Computed values

Compound	Space group	Case	Theory	Remark	Result	experiment
CdZn5O6	Cm, no. 8	(010)-plane biaxial strain: -3%	DFT-PBE	-	volume per atom 13 Å³/atom	-
BaSrCoNiO5	Pmmm, no. 47	-	DFT-PBE	-	maximum first-shell bond length around strontium 2.789 Å	-
TiSi2GeO8	P-1	at 16 GPa	PBE0	-	calculated direct band gap 4.354 eV	-
TiTaO4	Cmmm, no. 65	uniaxial strain ∥ [010]: -1%	DFT-PBE	-	volume per atom 11 Å³/atom	-
Na3VAs2Cl2	Fmm2, no. 42	at a pressure of 2 GPa	AM05	-	direction-averaged hole mass mh (harmonic mean) 0.371 m_e	-
Ba2ZrS4	I4/mmm	-1% biaxial strain in the (001) plane	DFT-r2SCAN	-	calculated E_gap 0.9 eV	-
LuAlO3	I4/mcm, no. 140	-	DFT-PBE	-	cell parameter a 5.200 Å; cell parameter along the c axis 7.371 Å; ρ 8.329 g/cm^3; average distance from each atom to its closest neighbor 1.955 Å	LuAlO3 (perovskite, Pnma): density = 8.3 g/cm³ (single crystal, Ce-activated)
RuCoSnAl	P4mm, no. 99	-	optB88-vdW	doubtful: it includes the strain energy of another functional's geometry	formation energy from the elements -0.2 eV per atom	-
Li2ZrMoO6	R3, no. 146	-	DFT-PBE	doubtful	electron effective mass 1.55 m_e	-
ordered Sn0.125Si0.375Ge0.5	I2_12_12_1, no. 24	-	DFT (LDA)	doubtful: it includes the strain energy of another functional's geometry	relative energy vs. P-4m2 ordering -7.835 meV atom⁻¹	-
NaSbOSe	R3m	-	DFT-HSE06	-	calculated direct band gap 2.463 eV	-
Sn2PtS5Se	P3m1, no. 156	uniaxial strain ∥ [0001]: +1%	r2SCAN+rVV10	doubtful: it includes the strain energy of another functional's geometry	total energy per atom referenced to zero strain -1.806 meV atom⁻¹	-